DFT results

Hf3MoAl8 in No. 160
functional: DFT (r2SCAN)
Fermi-level density of states: 0.38 per eV per atom

Cs2LiP in No. 63
functional: hybrid DFT (HSE06)
calculated lowest direct bandgap: 1.78 eV
calculated Eg^SOC: 1.78 eV

Sr4As2N in No. 139
functional: r2SCAN+rVV10
L*: 50
color coordinate a*: -1
CIE b*: -12
CIELAB chroma: 12

Ti3Pd4Al2 in No. 12
functional: DFT (r2SCAN)
magnetic moment: 0.00 Bohr magnetons per atom